Computed values

| Formula | Symmetry | System | Functional | Computed band gap [eV] |
|---|---|---|---|---|
| CsMnFe2Se4 | P2 | - | r²SCAN | 1.14 |
| LaHCl2 | P63/mmc | - | r²SCAN+rVV10 | 4.64 |
| LaSCl (lanthanum sulfide chloride) | Pnma | - | GGA-PBE | 1.89 |
| LiSbO3 (lithium antimonate) | Pnna | - | HSE | 4.38 |
| Li2Cr3SbO8 | P4332 | - | r²SCAN+U | 3.13 |
| HgBrF | P4/nmm | - | r²SCAN+rVV10 | 0.96 |
| KRe3O2N4 | Cm | - | HSE | 0.87 |
| ThPaN2 | R-3m | - | r²SCAN | 0.00 |
| TlTaF6 | R-3 | - | HSE | 5.97 |
| Ca5Pt3 | I4/mcm | without spin polarization | r²SCAN | 0.00 |
| CsCdI3 (cesium cadmium triiodide) | Pnma | - | HSE | 1.56 |
| Bi2CuO2Br3 | P-4 | - | vdW-DF3-opt2 | 0.45 |